| compound | space group | system | method | remark | maximum zone-center phonon frequency (no LO-TO splitting) [cm^-1] |
|---|---|---|---|---|---|
| orthorhombic MgSiAsP | I2_12_12_1 | - | MACE-MPA-0 (machine-learned potential) | without LO-TO splitting | 426 |
| monoclinic InAu2Bi | Pm | at 8 GPa | PBEsol | without LO-TO splitting | 148 |